DFT results

LiMnRuO6 (C2), 99Ru Mössbauer spectrum by r²SCAN → Ru isomer shift δ (vs. Ru metal) 0.45 mm/s, signed quadrupole coupling constant (QCC) of Ru 0.62 mm/s, Vzz(Ru) 8.05 ×10²¹ V/m², EFG asymmetry parameter η at the Ru site 0.92
tetragonal Ni2VGa (I4/mmm) by r²SCAN → colour parameter L* 77, CIELAB red-green coordinate a* -2, CIELAB yellow-blue coordinate b* -5, C*ab 5
rhombohedral Eu3TaO6 (R-3) by r²SCAN → DOS at the Fermi level (SOC included) 1.35 per eV per atom
Ag3O4 (P21/c) by r²SCAN → μ0M 0.081 T, spin polarization at EF 19 %
monoclinic C5H6CoO4 (P2/c) by r²SCAN+rVV10 → average Bader volume of Co 11.1 Å3, average Bader volume of H 6.1 Å3, average Bader volume of C 7.1 Å3, average Bader volume of O 15.5 Å3
TiSn2O6 (P42/mnm) by r²SCAN → average Bader volume of Ti 6.9 Å3, average Bader volume of Sn 9.8 Å3, average Bader volume of O 12.9 Å3
monoclinic Zr2TiNi3PdAs4 (Pm) by r²SCAN → occupation n_4d per Pd atom 9.1, occupied Pd 4d band centre relative to EF -4.18 eV, occupation n_4s per As atom 1.6, occupied As 4s band centre relative to EF -12.17 eV, occupation n_4p per As atom 3.8, occupied As 4p band centre relative to EF -4.32 eV
tetragonal LiAgGa2Te4 (I-4) by r²SCAN+rVV10 → ab-plane effective electron mass 0.18 mₑ, electron effective mass along c 0.20 mₑ